First-principles data

[DD-r²SCAN] 4H-SiC in P63mc, #186, Ru interstitial (Ru_i), net magnetization 0 μB (q = 0), 1 μB (q = -1) (remark: one charge is never the lowest (negative U)): transition level above valence band (0/-1) = 2.26 eV, transition level below conduction band (0/-1) = 1.24 eV